DFT results

## V_N near the SiO2/GaN(1-100) interface, 0.5 Å into the GaN from interface 1
TASK results
remark: one site in one model; shallow levels aren't counted; the defect moves or rebonds away from this site; includes a wider rearrangement of the stack
lowest-energy charge state with the Fermi level at the GaN valence band edge: 3 e
q(EF = E_CBM), GaN: -1 e

## H interstitial near the interface of SiO2 and Si0.75Ge0.25(001) strained to Si, 5.6 Å into the amorphous SiO2 from interface 1, bonded to 1 O at charge +1, bonded to 1 Si at charge -1
DFT-r2SCAN results
remark: one site in one model; its depth differs with its charge; the same calculation in HSE06 missed its lab check
energy of the +1/-1 transition level relative to the valence-band edge of Si0.75Ge0.25: 0.37 eV

## antiperovskite Sc3AlC, r2SCAN structure
LAK + Boltzmann transport with a constant relaxation time results
remark: the same calculation in r2SCAN missed its lab check on Hall coefficients for a constant mean free path
295 K ordinary Hall coeff. (low field, − for electrons, + for holes): -119 ×10⁻¹⁰ m³/C

## decomposition of surface-bound SiCl(CH3)2 to surface-bound Si(CH3)2 and chlorine adatom on W(110)
harmonic transition-state theory on optB88-vdW//rev-vdW-DF2 results
remark: the same calculation in rev-vdW-DF2 missed its lab check on barriers
200 °C forward rate constant, log10(k/s⁻¹): 12.1
300 °C forward rate constant, log10(k/s⁻¹): 12.2
400 °C forward rate constant, log10(k/s⁻¹): 12.3
log₁₀(k_−1/s⁻¹), reverse step, per site with θ = 1 for each reacting adsorbate, T = 300 °C: 6.4